DFT results

crystal & method & remark & point-defect segregation energy from bulk WSi$_2$ (negative if exothermic) [eV] \\
\hline
diffusion of the interstitial H along the (112)[1-10] symmetric tilt grain boundary in C11b WSi2 & r²SCAN & not checked against measurements & -1.10 \\